First-principles data

* 4H-SiC (P6_3mc), -2.4% [0001] uniaxial strain: DFT-PBEsol average Poisson strain 0.253 %
* Mg2AsCl (R3m), +0.75% [0001] uniaxial strain: DFT-PBE average Poisson strain -0.102 %
* CuAu-I ordered InGaAs2 (P-4m2), -1.5% uniaxial strain along [110]: DFT-PBE average Poisson strain 0.510 %
* Li2PbSn (P4/mmm), +1.5% [110] uniaxial strain: DFT-PBE average Poisson strain -0.330 %
* GeSnBr2I2 (R3m), +1.2% [1-100] uniaxial strain: rev-vdW-DF2 average Poisson strain -0.349 %
* Sr2FeCuO6 (Fm-3m), +2.4% [111] uniaxial strain: DFT-PBEsol (remark: doubtful) average Poisson strain -0.659 %
* CdZn3S3Se (R3m), -1% [0001] uniaxial strain: DFT-PBEsol average Poisson strain 0.267 %
* Li2CdSiS4 (I-4), -3% [001] uniaxial strain: DFT-PBE average Poisson strain 1.267 %
* AlInN2 (R-3m), +2.25% [0001] uniaxial strain: DFT (LDA) average Poisson strain -0.359 %
* Al3As2Sb (P3m1), -0.75% uniaxial strain along [1-100]: DFT-PBEsol average Poisson strain 0.190 %
* PdNiZn2 (P4/mmm), -1.6% uniaxial strain along [110]: DFT-PBE average Poisson strain 0.843 %
* MgZn3S4 (P3m1), -1.2% [0001] uniaxial strain: DFT-PBEsol average Poisson strain 0.332 %
* Sr2ZrRuO6 (I4/m), +2% uniaxial strain along [001]: DFT-PBE average Poisson strain -0.535 %
* rutile-type IrO2, +2% [001] uniaxial strain: DFT-PBE average Poisson strain -0.653 %
* phenacite-type Ge3N4, +1.5% [0001] uniaxial strain: DFT-PBEsol average Poisson strain -0.330 %
* InGa2N3 (I-4m2), -2% uniaxial strain along [001]: DFT-PBEsol average Poisson strain 0.766 %
* Hg (P6/mmm), +0.8% [0001] uniaxial strain: DFT-r2SCAN average Poisson strain -0.193 %
* Ge (P4_32_12), +1.2% [110] uniaxial strain: DFT-PBE average Poisson strain -0.311 %
* Cd2STe (P3m1), -1% [11-20] uniaxial strain: DFT-PBEsol average Poisson strain 0.361 %
* Mn3Fe3GaBi (P-6m2), -1% [0001] uniaxial strain: DFT-PBE average Poisson strain 0.279 %
* ScInN2 (R-3m), -1.5% [0001] uniaxial strain: DFT-PBE average Poisson strain 0.301 %
* Na2PO8Cl (P3), +1.5% [0001] uniaxial strain: DFT-PBEsol average Poisson strain -0.933 %
* GaFeO3 (R-3), -1.5% [1-100] uniaxial strain: DFT-PBEsol average Poisson strain 0.523 %
* Mg4ZnO5 (R-3m), -1% [0001] uniaxial strain: DFT-PBEsol average Poisson strain 0.197 %
* SnSi7C8 (R3m), -0.5% [0001] uniaxial strain: DFT-PBE average Poisson strain 0.053 %
* TiSiC2 (P6_3mc), -1.6% [0001] uniaxial strain: DFT-PBEsol average Poisson strain 0.455 %
* Cu2ZnSnS4 (I-42m), -3% uniaxial strain along [001]: DFT-PBE average Poisson strain 1.157 %
* corundum-type Ti2O3 (R-3c), +0.5% uniaxial strain along [0001]: DFT-PBEsol average Poisson strain -0.162 %
* AgCuAl3 (Cm), +2.4% [100] uniaxial strain: DFT-r2SCAN average Poisson strain -1.056 %
* NiAs-type FeTe, -1% [0001] uniaxial strain: DFT-PBEsol average Poisson strain 0.284 %
* trigonal Se (P3_221), +2% [0001] uniaxial strain: PBE+D3(BJ) average Poisson strain -1.101 %
* RbGaCuN2 (P-4m2), +1% [001] uniaxial strain: DFT (LDA) (remark: doubtful) average Poisson strain -0.302 %